{"compound": "HF2⁻-induced rupture of the Si–Si bond in the model SiGe cluster SiH2(OH)-Si(GeH3)3 in water", "system": "explicit solvation by 3 further H2O, 1 mol dm⁻³ etchant, by an associative mechanism", "method": "r2SCAN-D4/SMD//B3LYP-D4", "remark": "this method missed its lab check", "Gibbs free energy of activation ΔG‡ at 25 °C for the greatest climb from the reactants or any previously reached minimum [kJ mol⁻¹]": 54.7, "common logarithm of the transition-state theory (TST) rate per bond per second in 1 molar etchant at 25 °C": 3.2}
{"compound": "monoclinic HfO2", "system": "C at the O position (C_O), 4-fold Hf-coordinated O site, mean distance 2.20 Å, total magnetic moment 1 μB for q = +1 and 0 μB for q = 0, metastable configuration for q = +1", "method": "HISS", "remark": "one charge is never the lowest (negative U); such values missed their lab check", "PL FWHM (0 K, electron capture, initial charge +1) [eV]": 0.54}
{"compound": "β-Ga2O3", "space_group": "C2/m", "system": "interstitial Pd atom (Pd_i)", "method": "DD-RSH-CAM", "remark": "a lower state may be missing; less sure for a partly filled d or f shell; the host's gap may be too wide; this method missed its lab check", "(+2/+4) thermodynamic transition level above the valence band edge [eV]": 2.06, "(+2/+4) thermodynamic transition level below the conduction band edge [eV]": 3.69, "(+1/+2) thermodynamic transition level above the valence band edge [eV]": 3.00, "(+1/+2) thermodynamic transition level below the conduction band edge [eV]": 2.74, "(0/+1) thermodynamic transition level above the valence band edge [eV]": 4.08, "(0/+1) thermodynamic transition level below the conduction band edge [eV]": 1.67}
{"compound": "a-Al8Mo3", "system": "liquid-quenched", "method": "DFT (PBEsol)", "remark": "a learned potential made the glass", "typical Mo–Mo nearest-neighbor distance [Å]": 2.74, "typical Mo→Al NN distance [Å]": 2.59, "typical Al–Al nearest-neighbor distance [Å]": 2.62}